{"formula": "Li6SbO5I", "sg": "F-43m", "xc": "vdW-DF2", "heat of formation [eV/atom]": -2.0}
{"formula": "MgZnTe2", "sg": "P-4m2", "xc": "r2SCAN", "mean atomic volume [A^3/atom]": 31}
{"formula": "OsCuAl", "sg": "P4/nmm", "xc": "HSE06", "B_0 [GPa]": 192}
{"formula": "hexagonal CuInZr", "sg": "No. 186", "xc": "HSE12s", "mean atomic volume [A^3/atom]": 19}
{"formula": "monoclinic Ag2CuO6Pd3", "sg": "No. 10", "xc": "HSE06", "lowest ω_opt(Γ) (< 0 if imaginary) [cm⁻¹]": 60.27}
{"formula": "monoclinic Cd2Mg2S2Te3Zn", "sg": "No. 8", "xc": "MACE-MPA-0 (machine-learned potential)", "heat of formation [eV/atom]": -0.7}
{"formula": "tetragonal Ag5Hf", "sg": "No. 123", "xc": "r2SCAN+SOC", "heat of formation [eV/atom]": 0.0}
{"formula": "tetragonal In5P4Sb", "sg": "No. 82", "xc": "LDA", "remark": "doubtful: it includes the strain energy of another functional's geometry", "heat of formation [eV/atom]": -0.2}